pyrite iridium oxide | r2SCAN | ε′(633 nm) 0.29 | imaginary dielectric function ε$_2$(633 nm) 5.2
SrPd$_8$Zn$_4$ (I4/mmm, No. 139) | r2SCAN | ε′(633 nm) -4.7 | imaginary dielectric function ε$_2$(633 nm) 18
Ca$_4$YAu$_5$ (P4/mmm, No. 123) | r2SCAN | ε′(633 nm) -5.6 | imaginary dielectric function ε$_2$(633 nm) 4.0
HfRuGa2 (P21/m) | r2SCAN | ε′(633 nm) 3.7 | imaginary dielectric function ε$_2$(633 nm) 20
ScZrNi$_2$Sb$_2$ (I$\bar{4}$2d, No. 122) | r2SCAN | ε′(633 nm) 17 | imaginary dielectric function ε$_2$(633 nm) 10
Y$_2$Pd$_2$Bi (P4/mbm, No. 127) | r2SCAN | ε′(633 nm) 0.76 | imaginary dielectric function ε$_2$(633 nm) 19
RhGa2Al6 (P-62m) | r2SCAN | ε′(633 nm) -2.0 | imaginary dielectric function ε$_2$(633 nm) 51
Pd$_4$BBi (C2/c, No. 15) | r2SCAN | ε′(633 nm) -5.5 | imaginary dielectric function ε$_2$(633 nm) 18
YPd$_2$Ga (P6$_3$/mmc, No. 194) | r2SCAN | ε′(633 nm) -7.2 | imaginary dielectric function ε$_2$(633 nm) 9.1
MgNi$_2$In$_4$ (R$\bar{3}$m, No. 166) | r2SCAN | ε′(633 nm) -6.5 | imaginary dielectric function ε$_2$(633 nm) 13
Nb$_4$Cr$_3$Ru (Pmmm, No. 47) | r2SCAN | ε′(633 nm) 9.6 | imaginary dielectric function ε$_2$(633 nm) 33
Sr$_3$Pt$_3$Ga$_8$ (C2/m, No. 12) | r2SCAN | ε′(633 nm) -4.4 | imaginary dielectric function ε$_2$(633 nm) 24
C14 SrMg$_2$ (P6$_3$/mmc, No. 194) | r2SCAN | ε′(633 nm) -13 | imaginary dielectric function ε$_2$(633 nm) 6.0
CsCl-type HfPt | r2SCAN | ε′(633 nm) -11 | imaginary dielectric function ε$_2$(633 nm) 9.1
Ag3Br6I2Th (C2/m) | r2SCAN+rVV10 | ε′(633 nm) 4.0 | imaginary dielectric function ε$_2$(633 nm) 0.44
YNi$_4$Zn$_2$ (I4/mmm, No. 139) | r2SCAN | ε′(633 nm) -6.2 | imaginary dielectric function ε$_2$(633 nm) 23
Sc$_3$RhPdPtGa$_3$ (P$\bar{6}$, No. 174) | r2SCAN | ε′(633 nm) 5.0 | imaginary dielectric function ε$_2$(633 nm) 19
ZrTaCo (Fddd) | r2SCAN | ε′(633 nm) -5.6 | imaginary dielectric function ε$_2$(633 nm) 24
SrNiCu$_2$ (R$\bar{3}$m, No. 166) | r2SCAN | ε′(633 nm) -4.0 | imaginary dielectric function ε$_2$(633 nm) 14
Nb$_9$PdAs$_7$ (P$\bar{6}$, No. 174) | r2SCAN | ε′(633 nm) 1.8 | imaginary dielectric function ε$_2$(633 nm) 21
Y$_2$ZrGaN (P4/mmm, No. 123) | r2SCAN | ε′(633 nm) 5.6 | imaginary dielectric function ε$_2$(633 nm) 23
nickel (R$\bar{3}$m, No. 166) | r2SCAN | ε′(633 nm) -16 | imaginary dielectric function ε$_2$(633 nm) 22
Cu2SBr2 (C2/m) | r2SCAN | ε′(633 nm) 2.6 | imaginary dielectric function ε$_2$(633 nm) 1.5
Ba2Ag4InGe3 (P-4m2) | r2SCAN | ε′(633 nm) -6.0 | imaginary dielectric function ε$_2$(633 nm) 8.8
LiHf2Al9 (P4/mmm) | r2SCAN | ε′(633 nm) -1.4 | imaginary dielectric function ε$_2$(633 nm) 30
MgRh$_2$Ga$_5$ (Immm, No. 71) | r2SCAN | ε′(633 nm) -3.6 | imaginary dielectric function ε$_2$(633 nm) 21
LaRuSi$_3$ (I4mm, No. 107) | r2SCAN | ε′(633 nm) -1.9 | imaginary dielectric function ε$_2$(633 nm) 25
AgScTe$_2$O$_8$ (Cmmm, No. 65) | r2SCAN | ε′(633 nm) 5.0 | imaginary dielectric function ε$_2$(633 nm) 1.9
Sc2RhAg (P4/mmm) | r2SCAN | ε′(633 nm) -3.2 | imaginary dielectric function ε$_2$(633 nm) 8.2
Sc$_2$RuGe$_2$ (P4/mbm, No. 127) | r2SCAN | ε′(633 nm) 9.6 | imaginary dielectric function ε$_2$(633 nm) 18
ZrTi$_2$Pd$_8$ (C2/m, No. 12) | r2SCAN | ε′(633 nm) 9.5 | imaginary dielectric function ε$_2$(633 nm) 26
Ba$_2$Pd$_4$BiAs$_3$ (P$\bar{4}$m2, No. 115) | r2SCAN | ε′(633 nm) -5.5 | imaginary dielectric function ε$_2$(633 nm) 7.1